{"compound": "CaPt₂Zn₄", "space_group": "P4₂/mnm", "method": "DFT-r2SCAN", "CIELAB lightness L*": 82, "CIELAB a*": -1, "b* coordinate in CIELAB colour space": 10, "C*ab": 10}
{"compound": "Zr₃Ir₂PdZnAl₂", "space_group": "Amm2", "method": "DFT-r2SCAN", "CIELAB lightness L*": 80, "CIELAB a*": -2, "b* coordinate in CIELAB colour space": 3, "C*ab": 4}
{"compound": "ZnInGa₅", "space_group": "P4/mmm", "method": "DFT-r2SCAN", "CIELAB lightness L*": 95, "CIELAB a*": 0.00, "b* coordinate in CIELAB colour space": 1, "C*ab": 1}
{"compound": "Zr₃NiAl₂C", "space_group": "Fd3̄m", "method": "DFT-r2SCAN", "CIELAB lightness L*": 77, "CIELAB a*": 0.00, "b* coordinate in CIELAB colour space": 6, "C*ab": 6}